First-principles data

Formula & Space group & Theory & Result \\
\hline
HgHCl & P1, No. 1 & SG4 & one-third of the trace of the high-frequency dielectric tensor 4.007; directionally averaged long-wavelength refractive index 2.002 \\
AlB$_{2}$P$_{3}$ & P3m1, No. 156 & PBE0-1/3 & computed direct gap E$_{g}$,dir 3.482 eV \\
Nb$_{3}$Pd & Pm-3n, No. 223 & r²SCAN & lattice parameter a 5.175 angstrom; crystallographic density D$_{x}$ 9.232 g cm⁻³; ⟨d$_{NN}$⟩ 2.664 angstrom; minimum nearest-neighbour distance for Pd 2.893 angstrom \\
Ba2SH2 & P-3m1 & HSE06 & lattice parameter a 4.502 angstrom; unit cell dimension c 7.319 angstrom; crystallographic density D$_{x}$ 3.991 g cm⁻³; ⟨d$_{NN}$⟩ 2.803 angstrom \\